Calculated properties

formula  symmetry  functional  remark  result
Hf₂Co₂Ir₂GaAl  P4̄m2  r²SCAN  -  C11 324 GPa; C12 108 GPa; C13 157 GPa; C33 276 GPa; C44 106 GPa; C66 60.4 GPa
Ba₂Pt₃O₈  R3̄m  r²SCAN  -  C11 200 GPa; C12 105 GPa; C13 82.9 GPa; C33 144 GPa; C44 22.2 GPa; C14 -10.4 GPa
KV4O10  Cmcm  r2SCAN+U  -  C44 14.4 GPa; C55 23.8 GPa; C66 53.1 GPa
Sr₃Pt₂O₆  C2/c  r²SCAN  -  C11 166 GPa; C12 87.8 GPa; C13 88.4 GPa; C22 150 GPa; C23 63.1 GPa; C33 191 GPa
C₂₆H₃₀Cl₂F₂N₄O₂Pd  P1̄  r2SCAN+rVV10  -  C45 3.5 GPa; C46 -1.1 GPa; C56 -0.7 GPa
V6Mo  R-3  r²SCAN  -  C11 262 GPa; C12 170 GPa; C13 181 GPa; C33 256 GPa; C44 63.1 GPa; C14 -12.9 GPa
Ta₃Nb₂B₆  Cmmm  r²SCAN  -  C44 251 GPa; C55 264 GPa; C66 212 GPa
Ag3NiPd3O8  C2/m  r2SCAN+U  elastically unstable  C46 1.4 GPa
LiGa(NH₂)₄  P2₁/c  r2SCAN+rVV10  -  C46 0.3 GPa
C₅H₁₆Cl₂O₉P₂Zn  P1̄  r2SCAN+rVV10  -  C45 0.1 GPa; C46 0.8 GPa; C56 -0.5 GPa
HfZrGa  Fmmm  r²SCAN  -  C11 199 GPa; C12 93.5 GPa; C13 81.2 GPa; C22 176 GPa; C23 68.7 GPa; C33 211 GPa
MgCuAs  P4/nmm  r²SCAN  -  C11 164 GPa; C12 20.9 GPa; C13 67.8 GPa; C33 142 GPa; C44 52.6 GPa; C66 14.4 GPa
DyNiAl₄  Cmcm  r²SCAN  -  C44 57.2 GPa; C55 90.4 GPa; C66 74.4 GPa
defect chalcopyrite ZnGa₂Te₄  -  r2SCAN+rVV10  -  C11 56.4 GPa; C12 25.8 GPa; C13 28.5 GPa; C33 58.5 GPa; C44 31.6 GPa; C66 30.7 GPa
LaCoB₅O₁₀  P2₁/c  r2SCAN+U  -  C11 220 GPa; C12 105 GPa; C13 135 GPa; C22 277 GPa; C23 118 GPa; C33 251 GPa
CrRhPdPt  P4mm  r²SCAN  -  C11 408 GPa; C12 82.7 GPa; C13 154 GPa; C33 311 GPa; C44 117 GPa; C66 63.7 GPa
YPSe₂S₂  P1̄  r2SCAN+rVV10  -  C45 0.0 GPa; C46 -2.7 GPa; C56 -3.2 GPa
Bi2Sn3S8  C2/m  r2SCAN+rVV10  -  C11 53.3 GPa; C12 23.8 GPa; C13 23.8 GPa; C22 85.9 GPa; C23 32.1 GPa; C33 66.9 GPa
C₁₀H₈CoN₂S₂  C2/c  r2SCAN+rVV10  -  C11 36.0 GPa; C12 31.1 GPa; C13 6.0 GPa; C22 39.7 GPa; C23 7.0 GPa; C33 13.9 GPa
Ca₁₁Fe₂N₁₀  Cm  r²SCAN  -  C11 123 GPa; C12 22.9 GPa; C13 31.4 GPa; C22 106 GPa; C23 37.3 GPa; C33 127 GPa
SrAu₂ZnSn  I4̄m2  r²SCAN  -  C11 93.6 GPa; C12 47.9 GPa; C13 69.6 GPa; C33 101 GPa; C44 25.2 GPa; C66 16.3 GPa
Ca₃LaRh  C2/m  r²SCAN  -  C11 48.2 GPa; C12 13.8 GPa; C13 16.6 GPa; C22 39.8 GPa; C23 17.1 GPa; C33 45.0 GPa
MnPO₃F·2H₂O  P1̄  r2SCAN+U+rVV10  -  C11 74.8 GPa; C12 42.1 GPa; C13 26.5 GPa; C22 119 GPa; C23 36.4 GPa; C33 53.6 GPa
Sc₂Pd₉In  P4/mmm  r²SCAN  -  C11 198 GPa; C12 140 GPa; C13 140 GPa; C33 195 GPa; C44 83.0 GPa; C66 81.8 GPa